Calculated properties

We ran r2SCAN on an O atom (bonded to 2 In and 1 Ga; 2.91 Å from the defect) at an O vacancy (charge 0; the missing O was bonded to 1 In, 1 Ga and 2 Zn; nearest metals Ga at 1.5 Å, Zn at 1.5 Å, In at 2.2 Å, Zn at 2.5 Å and Zn at 3.6 Å) in amorphous InGaZnO4 (cooled at 3 K/ps) (remark: such values missed their lab check; a learned potential made the glass) and found that its ¹⁷O quadrupolar coupling constant C_Q is 3.18 MHz and its electric field gradient asymmetry parameter is 0.05.